{"formula": "lithium zinc germanate", "sg": "No. 7", "xc": "r²SCAN", "formation enthalpy [eV atom⁻¹]": -2.04}
{"formula": "Hg2Na2S3", "sg": "No. 199", "xc": "HSE", "theoretical band-gap energy [eV]": 2.28}